Crystal; System; Theory; Remark; Result
shorted MFM capacitor with a Pca21 Hf0.5Zr0.5O2(001) ferroelectric layer and SrVO3(001) electrodes (VO2 termination); 8 cation planes thick, ordered alloy, cubic perovskite SrVO3 strained to fit the film, abrupt single-domain model, polarization counted from cubic fluorite; r2SCAN+rVV10; "not checked against measurements; the electrode is strained by up to 6.8%; an electrode reconstructed"; "out-of-plane zero-field polarization of the structure in the film's middle (counted from cubic fluorite) 56.9 μC/cm²; out-of-plane strain in the film's middle (relative to the bulk at the same in-plane lattice) -0.2 %"
wurtzite Al0.75Sc0.25N(0001) capacitor with short-circuited Cr(111) electrodes; monodomain layer 8 cation planes thick, lower-fraction cation ordered into zigzag chains, abrupt junctions, bcc Cr strained to be commensurate with the layer; r2SCAN+rVV10; "not checked against measurements; the electrode is strained by up to 7.1%; an electrode reconstructed"; "out-of-plane zero-field polarization of the structure in the film's middle (counted from the layered hexagonal structure) 116.3 μC/cm²; out-of-plane strain in the film's middle (relative to the bulk at the same in-plane lattice) -0.2 %"
MFM capacitor at V = 0 (film: Pca21 Hf0.5Zr0.5O2 (001), both electrodes: W (110)); 8 cation layers thick, ordered alloy, bcc W strained to match the film, abrupt interfaces, single domain, polarization referenced to cubic fluorite; r2SCAN+rVV10; not checked against measurements; "out-of-plane zero-field polarization of the structure in the film's middle (counted from cubic fluorite) 58.6 μC/cm²; electric displacement field in the film's middle 59.3 μC/cm²; out-of-plane strain in the film's middle (relative to the bulk at the same in-plane lattice) -0.2 %; mean out-of-plane polar cation-anion offset in the bulk 0.29 Å"
tetragonal BaTiO3(001) thin film (space group P4mm) with silver (001) top and bottom electrodes shorted together; 17 cation planes thick, ending in TiO2, fcc Ag strained to fit the film, abrupt single-domain model; r2SCAN+rVV10; "not checked against measurements; carriers spilled into the film in r2SCAN+rVV10, so barriers and fields reflect a pinned band edge, not the interface"; out-of-plane zero-field polarization of the structure in the film's middle 20.3 μC/cm²
wurtzite Al0.67Sc0.33N(0001) capacitor with short-circuited Mo(110) electrodes; monodomain layer 10 cation planes thick, lower-fraction cation ordered into zigzag chains, abrupt junctions, bcc Mo strained to be commensurate with the layer; r2SCAN+rVV10; not checked against measurements; "out-of-plane zero-field polarization of the structure in the film's middle (counted from the layered hexagonal structure) 108.4 μC/cm²; electric displacement field in the film's middle 109.3 μC/cm²; out-of-plane strain in the film's middle (relative to the bulk at the same in-plane lattice) 0.2 %; mean out-of-plane polar cation-anion offset in the bulk 0.50 Å"
a shorted capacitor of wurtzite GaN (0001) between Pd(111) electrodes; 8 cation planes thick, fcc Pd strained to fit the film, abrupt single-domain model; r2SCAN+rVV10; not checked against measurements; "out-of-plane zero-field polarization of the structure in the film's middle (counted from the layered hexagonal structure) 133.3 μC/cm²; electric displacement field in the film's middle 132.7 μC/cm²; out-of-plane strain in the film's middle (relative to the bulk at the same in-plane lattice) -0.1 %; mean out-of-plane polar cation-anion offset in the bulk 0.64 Å"
short-circuited NiSi2(111)/wz-Al0.75Y0.25N(0001)/NiSi2(111) heterostructure with each electrode terminated by its Si plane; 8 cation planes thick, ordered alloy with zigzag chains of the rarer cation, fluorite-type NiSi2 strained to fit the film, abrupt single-domain model; r2SCAN+rVV10; not checked against measurements; "out-of-plane zero-field polarization of the structure in the film's middle (counted from the layered hexagonal structure) 112.5 μC/cm²; electric displacement field in the film's middle 111.6 μC/cm²; out-of-plane strain in the film's middle (relative to the bulk at the same in-plane lattice) -0.4 %; mean out-of-plane polar cation-anion offset in the bulk 0.57 Å"
a shorted capacitor of tetragonal (P42/nmc) HfO2 (100) between Mo(110) electrodes; 8 cation planes thick, clamped to the polar phase's lattice, pseudocubic indices, fourfold axis in the plane along the polar phase's long axis, bcc Mo strained to fit the film, abrupt single-domain model; r2SCAN+rVV10; not checked against measurements; "out-of-plane zero-field polarization of the structure in the film's middle (counted from cubic fluorite) 0.8 μC/cm²; electric displacement field in the film's middle 0.9 μC/cm²; out-of-plane strain in the film's middle (relative to the bulk at the same in-plane lattice) 0.1 %"
a shorted capacitor of wurtzite Al0.75Y0.25N (0001) between N-ended NbN(111) electrodes; 8 cation planes thick, ordered alloy with zigzag chains of the rarer cation, rock-salt NbN strained to fit the film, abrupt single-domain model; r2SCAN+rVV10; "not checked against measurements; the electrode is strained by up to 7.4%; an electrode reconstructed"; "out-of-plane zero-field polarization of the structure in the film's middle (counted from the layered hexagonal structure) 113.4 μC/cm²; electric displacement field in the film's middle 112.6 μC/cm²; out-of-plane strain in the film's middle (relative to the bulk at the same in-plane lattice) -0.1 %"
a shorted capacitor of polar (Pca21) HfO2 (001) between Nb-ended NbN(111) electrodes; 8 cation planes thick, rock-salt NbN strained to fit the film, abrupt single-domain model, polarization counted from cubic fluorite; r2SCAN+rVV10; not checked against measurements; "out-of-plane zero-field polarization of the structure in the film's middle (counted from cubic fluorite) 61.0 μC/cm²; electric displacement field in the film's middle 62.6 μC/cm²; out-of-plane strain in the film's middle (relative to the bulk at the same in-plane lattice) -0.3 %; mean out-of-plane polar cation-anion offset in the bulk 0.29 Å"
MFM capacitor at V = 0 (film: Pca21 ZrO2 (001), both electrodes: Mo (110)); film thickness 8 cation planes, BCC Mo electrodes strained to the film, sharp interfaces, single domain, cubic fluorite reference for P; r2SCAN+rVV10; not checked against measurements; "out-of-plane zero-field polarization of the structure in the film's middle (counted from cubic fluorite) 53.4 μC/cm²; electric displacement field in the film's middle 52.9 μC/cm²; out-of-plane strain in the film's middle (relative to the bulk at the same in-plane lattice) -0.1 %; mean out-of-plane polar cation-anion offset in the bulk 0.29 Å"
MFM capacitor at V = 0 (film: Pca21 Hf0.5Zr0.5O2 (111), both electrodes: Ru (0001)); 6 cation planes thick, ordered alloy, hcp Ru strained to fit the film, abrupt single-domain model, polarization counted from cubic fluorite, with Y in place of all the outermost cations and 1/2 O removed for each outermost cation at its top interface, polarized away from the top interface; r2SCAN+rVV10; not checked against measurements; "out-of-plane zero-field polarization of the structure in the film's middle (counted from cubic fluorite) 26.8 μC/cm²; electric displacement field in the film's middle 25.1 μC/cm²; out-of-plane strain in the film's middle (relative to the bulk at the same in-plane lattice) 0.0 %; mean out-of-plane polar cation-anion offset in the bulk 0.17 Å"
short-circuited IrO2(100)/wz-AlN(0001)/IrO2(100) heterostructure with each electrode terminated by its O plane; rutile IrO2 strained onto a monodomain film 8 cation planes thick; r2SCAN+rVV10; "not checked against measurements; an electrode reconstructed; an interface reacted"; "out-of-plane zero-field polarization of the structure in the film's middle (counted from the layered hexagonal structure) 134.2 μC/cm²; electric displacement field in the film's middle 133.5 μC/cm²; out-of-plane strain in the film's middle (relative to the bulk at the same in-plane lattice) -0.1 %"
a shorted capacitor of wurtzite AlN (0001) between W-ended WN(0001) electrodes; 8 cation planes thick, NiAs-type WN strained to fit the film, abrupt single-domain model; r2SCAN+rVV10; not checked against measurements; "out-of-plane zero-field polarization of the structure in the film's middle (counted from the layered hexagonal structure) 137.1 μC/cm²; electric displacement field in the film's middle 138.9 μC/cm²; out-of-plane strain in the film's middle (relative to the bulk at the same in-plane lattice) 0.2 %; mean out-of-plane polar cation-anion offset in the bulk 0.59 Å"
ferroelectric orthorhombic (Pca2_1) ZrO2(111) sandwiched between short-circuited Al(111) electrodes; thickness 6 cation planes, fcc-Al strained in plane to the ferroelectric, atomically sharp interfaces, monodomain, polarization with respect to the cubic fluorite phase; r2SCAN+rVV10; not checked against measurements; "out-of-plane zero-field polarization of the structure in the film's middle (counted from cubic fluorite) 33.8 μC/cm²; electric displacement field in the film's middle 34.2 μC/cm²; out-of-plane strain in the film's middle (relative to the bulk at the same in-plane lattice) -0.1 %; mean out-of-plane polar cation-anion offset in the bulk 0.17 Å"
MFM capacitor at 0 V (ferroelectric: Pca21 Hf0.5Zr0.5O2 (001), both electrodes: Si-terminated CoSi2 (001)); 6 cation layers thick, ordered alloy, fluorite-type CoSi2 strained to match the film, abrupt interfaces, single domain, polarization referenced to cubic fluorite; r2SCAN+rVV10; "not checked against measurements; the electrode is strained by up to 5.1%; the film is so thin that its interfaces distort its middle"; "out-of-plane zero-field polarization of the structure in the film's middle (counted from cubic fluorite) 54.5 μC/cm²; electric displacement field in the film's middle 54.2 μC/cm²; out-of-plane strain in the film's middle (relative to the bulk at the same in-plane lattice) -0.2 %"
shorted metal-ferroelectric-metal structure of Pca2_1 Hf0.5Zr0.5O2(001) with O-terminated RuO2(100) as top and bottom electrodes; 4 cation planes thick, ordered alloy, rutile RuO2 strained to fit the film, abrupt single-domain model, polarization counted from cubic fluorite, polarity named as it started; r2SCAN+rVV10; "not checked against measurements; rough, as the film has no bulk-like middle; the film distorted out of its phase"; "out-of-plane zero-field polarization of the structure in the film's middle (counted from cubic fluorite) 5.7 μC/cm²; out-of-plane strain in the film's middle (relative to the bulk at the same in-plane lattice) 1.3 %"
shorted metal-ferroelectric-metal structure of Pca2_1 HfO2(001) with N-terminated VN(111) as top and bottom electrodes; 8 cation monolayers, rocksalt VN epitaxially strained to the ferroelectric, atomically sharp interfaces, monodomain, P referenced to the Fm-3m fluorite phase; r2SCAN+rVV10; "not checked against measurements; an electrode reconstructed"; "out-of-plane zero-field polarization of the structure in the film's middle (counted from cubic fluorite) 72.3 μC/cm²; electric displacement field in the film's middle 76.3 μC/cm²; out-of-plane strain in the film's middle (relative to the bulk at the same in-plane lattice) -0.9 %"
a shorted capacitor of tetragonal (P4mm) BaTiO3 (001) between Ru-ended RuAl(001) electrodes; 17 cation planes thick, ending in BaO, CsCl-type RuAl strained to fit the film, abrupt single-domain model; r2SCAN+rVV10; "not checked against measurements; the electrode is strained by up to 5.9%; carriers spilled into the film in r2SCAN+rVV10, so barriers and fields reflect a pinned band edge, not the interface"; "out-of-plane zero-field polarization of the structure in the film's middle 31.3 μC/cm²; electric displacement field in the film's middle 31.0 μC/cm²"
wurtzite-phase Al0.75Sc0.25N (0001) layer between two grounded Co (0001) contacts; hcp cobalt contacts strained to fit a film 8 cation layers thick, ordered alloy with the less common cation in zigzag chains, sharp interfaces, single polarization domain; r2SCAN+rVV10; "not checked against measurements; an electrode reconstructed"; "out-of-plane zero-field polarization of the structure in the film's middle (counted from the layered hexagonal structure) 118.3 μC/cm²; electric displacement field in the film's middle 119.3 μC/cm²; out-of-plane strain in the film's middle (relative to the bulk at the same in-plane lattice) 0.1 %"
short-circuited NiSi2(111)/wz-AlN(0001)/NiSi2(111) heterostructure with each electrode terminated by its Si plane; abrupt single-domain model, 8 cation planes across the film, NiSi2 (Fm-3m fluorite) lattice-matched to the film by strain; r2SCAN+rVV10; "not checked against measurements; the electrode is strained by up to 5.8%; an electrode reconstructed"; "out-of-plane zero-field polarization of the structure in the film's middle (counted from the layered hexagonal structure) 137.9 μC/cm²; electric displacement field in the film's middle 140.3 μC/cm²; out-of-plane strain in the film's middle (relative to the bulk at the same in-plane lattice) 0.3 %"
wurtzite Al0.67Sc0.33N(0001) capacitor with short-circuited Pt(111) electrodes; 8 cation planes thick, ordered alloy with zigzag chains of the rarer cation, fcc Pt strained to fit the film, single domain, with 1 N added for each outermost cation at its top interface, polarized toward the top interface; r2SCAN+rVV10; not checked against measurements; "out-of-plane zero-field polarization of the structure in the film's middle (counted from the layered hexagonal structure) 105.3 μC/cm²; electric displacement field in the film's middle 105.2 μC/cm²; out-of-plane strain in the film's middle (relative to the bulk at the same in-plane lattice) -0.1 %; mean out-of-plane polar cation-anion offset in the bulk 0.50 Å"
P4mm PbTiO3(001) slab between two SrO-terminated SrRuO3(001) electrodes held at the same potential; 25 cation-containing layers, TiO2 facing the electrodes, cubic SrRuO3 perovskite strained into registry with the film, atomically abrupt, monodomain; r2SCAN+rVV10; "not checked against measurements; carriers spilled into the film in r2SCAN+rVV10, so barriers and fields reflect a pinned band edge, not the interface"; out-of-plane zero-field polarization of the structure in the film's middle 62.1 μC/cm²
a shorted capacitor of wurtzite AlN (0001) between Pt(111) electrodes; 8 cation planes thick, fcc Pt strained to fit the film, abrupt single-domain model; r2SCAN+rVV10; "not checked against measurements; an electrode reconstructed"; "out-of-plane zero-field polarization of the structure in the film's middle (counted from the layered hexagonal structure) 135.1 μC/cm²; electric displacement field in the film's middle 135.1 μC/cm²; out-of-plane strain in the film's middle (relative to the bulk at the same in-plane lattice) 0.1 %"